First-principles data

TM predicts that substitutional Pb on the Sn site in Pt6SnTi (P4/mmm) (1 in every 4 substituted) has a density of electronic states g(E) within roughly 0.4 eV on either side of the Fermi level of 0.443 states/eV per atom.
r²SCAN+rVV10 gives a (010) slab of Au4CuGa (Cmmm) (film thickness 10.9 Å) a specific surface energy of 1.19 J/m^2.
r2SCAN predicts that substitutional Ni on the Cu site in Cu2O4Y (C2/c) (1 in every 8 substituted) has a density of electronic states g(E) within roughly 0.4 eV on either side of the Fermi level of 0.226 states/eV per atom, a spin polarization near the Fermi level of 37.31 %, a total spin moment m_s of the cell of 3 μ_B and a largest atomic spin magnetic moment of 0.563 μ_B.
PBEsol predicts that the (11-20) surface of BaPbF6 (R-3) (11.1 Å film) has an IP of 9.25 eV.
r2SCAN gives Ag4GaMg4Zn7 (C2/m) (pair in the close arrangement) a minimum Ga–Ga separation of 2.909 Å.
r²SCAN+SOC predicts that a neutral Hf vacancy in CHf2Se MAX phase (32-atom supercell, referenced to the pure elements) (remark: doubtful: it includes the strain energy of another functional's geometry) has a ΔE_f of 3.57 eV.
r²SCAN+SOC gives Au2BiSn (Pmmn) (remark: doubtful: it includes the strain energy of another functional's geometry) a ΔH_f of -0.06 eV atom⁻¹.
PBEsol gives AlCuNbNi (F-43m) (remark: without LO-TO splitting) a top zone-centre optical mode of 289 cm-1.
PBEsol gives a (110) slab of CoFe3Mn (Imm2) (film thickness 6.0 Å) (remark: doubtful) a calculated energy gap of 0.00 eV.
optB88-vdW gives CaS3Sn2 (I4/mmm) an elastic tensor component C13 of 17.53 GPa, an elastic tensor component C33 of 132.8 GPa, an elastic tensor component C44 of 20.00 GPa, a Poisson's ratio (Voigt–Reuss–Hill average) of 0.257, a longitudinal sound velocity v_l (polycrystalline) of 4.929 km s⁻¹ and a transverse elastic wave velocity in the polycrystal of 2.820 km s⁻¹.
PET-MAD-S 1.6 (machine-learned potential) predicts that AgAuTa (P4/nmm) has a bulk modulus K of 128 GPa.
HSE06+D3(BJ) gives Sn3Te8Ti (R-3m) a density of electronic states g(E) within roughly 0.4 eV on either side of the Fermi level of 0.434 states/eV per atom.
PBEsol predicts that substitutional B on the O site (site 1 of 2) in Ni4O8Sr (R-3m) (1 in every 16 substituted) (remark: doubtful) has a density of electronic states g(E) within roughly 0.4 eV on either side of the Fermi level of 0.460 states/eV per atom, a spin polarization near the Fermi level of 46.24 %, a total spin moment m_s of the cell of 4.939 μ_B and a largest atomic spin magnetic moment of 1.140 μ_B.
rev-vdW-DF2 predicts that a (100) slab of BiGaSr (Pnma) (film thickness 12.5 Å) has an E_vac − E_F of 3.98 eV.
r2SCAN gives a neutral Zr vacancy (6-fold site) in Zr2N2O (C2/m) (30-atom cell, from the pure elements) a ΔE_f of 12.63 eV.
DD-r²SCANH predicts that substitutional Ga on the Y site in AlN2Y (Pna2_1) (1 in every 8 substituted) has a calculated largest E_g near the Fermi energy of 4.520 eV and a calculated energy separation between the highest filled and lowest empty states of 4.520 eV.